Compound  Symmetry  System  Functional  Work of adhesion to Mg(0001) by a learned potential, on a structure that it relaxed and DFT didn't [J/m²]  Wetting ratio with Mg(0001) by a learned potential, on a structure that it relaxed and DFT didn't
Ba4As2Br  I-42d  partner: Mg(0001)  a learned potential, on a structure that it relaxed and DFT didn't  0.84  0.65